amorphous InGaZnO4 (cooled at 3 K/ps), O atom (bonded to 1 In, 1 Ga and 2 Zn at 1.86 to 2.24 Å), defect-free, quenched sample 8 by HSE06 on r2SCAN geometries (remark: such values missed their lab check; a learned potential made the glass) → C_Q (e²qQ/h) of ¹⁷O 2.85 MHz